First-principles data

formula; symmetry; case; functional; remark; lattice thermal conductivity reduction at 300 K [%]; defect-induced thermal resistivity at 300 K [m K/kW]
zinc-blende GeSi; F-43m; Rh on Ge's site, ordered model, neutral, 1 unpaired electron, 1e20 defects/cm³; HSE06 (partly with r2SCAN force constants) + T-matrix and Boltzmann transport; "the same calculation in r2SCAN missed its lab check; leaves out scattering by the defect's spin or reorientation; rough, as its electronic state depends on the k-points; the real, disordered material conducts heat much less well"; 78; 26